Computed values

r2SCAN+rVV10 run on hydroxylated α-cristobalite SiO2(101) with 4.9 single silanols per nm², reaction O-MoCl4* + HCOOH → O-MoCl3(O2CH)* + HCl (co-reactant's ligand exchange; following O-H* + MoCl5 → O-MoCl4* + HCl; the grafted Mo is bonded to one O of the surface), 1.63 nm² simulation cell finished: ZPE(TS) − ZPE(adsorbed state) = -0.14 eV, zero-point vibrational contribution to the energy of the activated complex, relative to the separated reactants = -0.07 eV, ZPE contribution to the adsorption energy of the precursor state before reaction = 0.06 eV, difference in zero-point energy between the separated products and the separated reactants (products minus reactants) = -0.10 eV
r2SCAN+rVV10 run on Si(100)-(2×1), with one H on each dimer atom, etch step (*Si)Si(OH)3 + H2O(g) → *SiH + Si(OH)4(g) (H2O breaking the last Si-Si back bond; once the site has reacted with 2 H2O), 1.18 nm² cell finished: ΔE_ZPE for the barrier measured from the adsorbed state = 0.01 eV, zero-point contribution to the energy of the transition state above the separated reactants = 0.11 eV, zero-point energy contribution to the adsorption energy prior to reaction = 0.1 eV, reaction ZPE change, ΔZPE_rxn (separated products minus separated reactants) = -0.01 eV